First-principles data

## TaNbO5 in #8
r2SCAN results
energy measured from that of the C2/m ordering with an unlike-pair fraction of 0%: 1.827 meV atom⁻¹